DD-PBE0 on HSE06 geometries gives molybdenum on a lattice site in C [Fd-3m] (charge +1, spin 1/2, about C2v symmetry, nucleus: C with 3 C at 1.50 to 1.54 Å and 1 Mo at 1.86 Å, 1.86 Å from the atom with the most spin, mean of 2 alike) an isotropic ¹³C hyperfine coupling constant of -12.8 MHz, a dipolar part of the ¹³C hyperfine interaction, (A∥ − A_iso)/2 of -1.01 MHz and a Voronoi atomic spin population ρ of 0.015 electrons.

DD-PBE0 on HSE06 geometries gives a carbon atom occupying an oxygen lattice site next to a calcium atom occupying an aluminum lattice site in alpha-Al2O3 (charge -1, spin 1, about C1 symmetry, nucleus: Al with 5 O at 1.87 to 2.03 Å and 1 C at 1.91 Å, 1.91 Å from the atom with the most spin) (remark: the isotropic part lacks core polarization) an isotropic ²⁷Al HFCC of -32.9 MHz and a ²⁷Al anisotropic hyperfine constant b (A∥ = a + 2b) of 1.03 MHz.